With r²SCAN+rVV10, we obtain for the reaction C2H4(g) → C2H4* (addition to dangling bonds; one C atom bonds to each site) at neighbouring atoms of two dimers in one row (bare Si and bare Si) on clean Si(001)-(2×1) surface (periodic surface cell, 2.36 nm²) (remark: a state with two lone dangling bonds may have a lower, spin-polarized form) a zero-point correction to the reaction energy (from the separated reactants to the product) of 0.11 eV.